Calculated properties

Q: What does r2SCAN with HSE06 band edges give for the O(i) defect in baryte (barium sulfate)?
A: The no. of unpaired electrons for defect charge +2 is 0.00, the no. of unpaired electrons for defect charge +1 is 1, the no. of unpaired electrons for defect charge 0 is 0.00, the no. of unpaired electrons for defect charge -1 is 1 and the no. of unpaired electrons for defect charge -2 is 0.00.

Task: estimate the r2SCAN+rVV10 with HSE06 band edges result for Se vacancy in In2Se2S in I41md.
Answer: no. of unpaired electrons for defect charge +2 0.00, no. of unpaired electrons for defect charge 0 0.00, no. of unpaired electrons for defect charge -1 1 and no. of unpaired electrons for defect charge -2 0.00

Task: estimate the r2SCAN with HSE06 band edges result for the N(O) defect in La4SiO8 in Pnma (direct coordinates 0.34 0.25 0.76, Wyckoff symbol 4c).
Answer: no. of unpaired electrons for defect charge +1 2, no. of unpaired electrons for defect charge 0 1 and no. of unpaired electrons for defect charge -1 0.00

Task: estimate the r2SCAN+rVV10 with HSE06 band edges result for the Si(B) defect in Bi3B5O12 in Pnma (direct coordinates 0.2 0.25 0.99, Wyckoff symbol 4c).
Answer: no. of unpaired electrons for defect charge +1 0.00, no. of unpaired electrons for defect charge 0 1 and no. of unpaired electrons for defect charge -1 0.00

Task: estimate the r2SCAN with HSE06 band edges result for Se vacancy in CuAl3As2Se2 in P-4m2.
Answer: no. of unpaired electrons for defect charge +2 0.00, no. of unpaired electrons for defect charge 0 0.00, no. of unpaired electrons for defect charge -1 1 and no. of unpaired electrons for defect charge -2 0.00

Task: estimate the r2SCAN with HSE06 band edges result for Si vacancy in Cu2CdSiSe4 in Pmn21 (remark: further charges may be stable).
Answer: no. of unpaired electrons for defect charge +2 0.00, no. of unpaired electrons for defect charge +1 1, no. of unpaired electrons for defect charge 0 2, no. of unpaired electrons for defect charge -2 0.00 and no. of unpaired electrons for defect charge -3 1

Q: What does r2SCAN with HSE06 band edges give for the C(N) defect in Mg3MoN4 in Pmn2_1 (site 4b, x/a = 0.23, y/b = 0.68, z/c = 0.6)?
A: The no. of unpaired electrons for defect charge +1 is 2, the no. of unpaired electrons for defect charge 0 is 1 and the no. of unpaired electrons for defect charge -1 is 0.00.

Task: estimate the r2SCAN+rVV10 with HSE06 band edges result for Mg vacancy in Mg2SnSiAs4 in I-4 (site 2c at 0 0.5 0.25) (remark: further charges may be stable).
Answer: no. of unpaired electrons for defect charge +2 0.00, no. of unpaired electrons for defect charge -1 1 and no. of unpaired electrons for defect charge -2 0.00

Q: What does r2SCAN+rVV10 with HSE06 band edges give for the O(P) defect in Rb2Zn2AsP in P-6m2 (remark: further charges may be stable)?
A: The no. of unpaired electrons for defect charge +1 is 0.00 and the no. of unpaired electrons for defect charge 0 is 1.

Q: What does r2SCAN with HSE06 band edges give for the Li(Mg) defect in barium magnesium disilicate in C2/c (remark: further charges may be stable)?
A: The no. of unpaired electrons for defect charge 0 is 1 and the no. of unpaired electrons for defect charge -1 is 0.00.

Task: estimate the r2SCAN with HSE06 band edges result for the Ti(Al) defect in Ru3Al2Si3 in P-1 (atomic position 2i: 0.42, 0.67, 0.06) (remark: further charges may be stable).
Answer: no. of unpaired electrons for defect charge +1 0.00 and no. of unpaired electrons for defect charge 0 1

Q: What does r2SCAN+rVV10 with HSE06 band edges give for As on S's site in HfP2S6 in Fdd2 (site 16b at 0.01 0.23 0.17)?
A: The no. of unpaired electrons for defect charge +2 is 1, the no. of unpaired electrons for defect charge +1 is 0.00, the no. of unpaired electrons for defect charge 0 is 1 and the no. of unpaired electrons for defect charge -1 is 0.00.

Q: What does r2SCAN with HSE06 band edges give for the Zr(Sc) defect in lithium scandate in I4_1/amd (remark: further charges may be stable)?
A: The no. of unpaired electrons for defect charge +1 is 0.00, the no. of unpaired electrons for defect charge 0 is 1, the no. of unpaired electrons for defect charge -1 is 0.00 and the no. of unpaired electrons for defect charge -2 is 1.

Task: estimate the r2SCAN+rVV10 with HSE06 band edges result for the V(Se) defect in 3R-molybdenum diselenide (Wyckoff position 3a (0, 0, 0.42)).
Answer: no. of unpaired electrons for defect charge 0 0.00, no. of unpaired electrons for defect charge -1 1 and no. of unpaired electrons for defect charge -2 2

Task: estimate the r2SCAN with HSE06 band edges result for the V(Se) defect in ordered MgSe0.5S0.5 in P3m1.
Answer: no. of unpaired electrons for defect charge +2 0.00, no. of unpaired electrons for defect charge +1 1 and no. of unpaired electrons for defect charge 0 0.00

Q: What does r2SCAN with HSE06 band edges give for the Li(i) defect in Li8Nb2O9 in P-1 (remark: further charges may be stable)?
A: The no. of unpaired electrons for defect charge +1 is 0.00 and the no. of unpaired electrons for defect charge 0 is 1.

Q: What does r2SCAN+rVV10 with HSE06 band edges give for the Se(Cl) defect in C7H6Cl2N4 in P2_1/c (4e Wyckoff site, (x, y, z) = (0.39, 0.1, 0.78))?
A: The no. of unpaired electrons for defect charge +1 is 0.00, the no. of unpaired electrons for defect charge 0 is 1 and the no. of unpaired electrons for defect charge -1 is 0.00.

Task: estimate the r2SCAN with HSE06 band edges result for the Si(i) defect in sillenite bismuth silicon oxide.
Answer: no. of unpaired electrons for defect charge +4 0.00, no. of unpaired electrons for defect charge +2 0.00 and no. of unpaired electrons for defect charge +1 1

Q: What does r2SCAN with HSE06 band edges give for Se vacancy in OsSbSe in P21/c (remark: further charges may be stable)?
A: The no. of unpaired electrons for defect charge -1 is 1 and the no. of unpaired electrons for defect charge -2 is 0.00.

Task: estimate the r2SCAN with HSE06 band edges result for the Cr(Cu) defect in YCuS2 in Pnma.
Answer: no. of unpaired electrons for defect charge +2 3, no. of unpaired electrons for defect charge +1 4, no. of unpaired electrons for defect charge 0 5 and no. of unpaired electrons for defect charge -1 4

Task: estimate the r2SCAN with HSE06 band edges result for the N(S) defect in lithium orthothioborate in Pnma (8d: 0.08, 0.59, 0.24).
Answer: no. of unpaired electrons for defect charge +1 0.00, no. of unpaired electrons for defect charge 0 1 and no. of unpaired electrons for defect charge -1 0.00

Task: estimate the r2SCAN with HSE06 band edges result for the Y(i) defect in perovskite yttrium scandate.
Answer: no. of unpaired electrons for defect charge +3 0.00, no. of unpaired electrons for defect charge +2 1, no. of unpaired electrons for defect charge +1 0.00, no. of unpaired electrons for defect charge -1 0.00 and no. of unpaired electrons for defect charge -2 1

Q: What does r2SCAN with HSE06 band edges give for the Mg(Cu) defect in NaCuZrS3 in Cmcm (remark: further charges may be stable)?
A: The no. of unpaired electrons for defect charge +1 is 0.00 and the no. of unpaired electrons for defect charge 0 is 1.

Task: estimate the r2SCAN with HSE06 band edges result for the V(Bi) defect in α-bismuth tantalate.
Answer: no. of unpaired electrons for defect charge +3 0.00, no. of unpaired electrons for defect charge +2 1, no. of unpaired electrons for defect charge +1 2 and no. of unpaired electrons for defect charge -3 0.00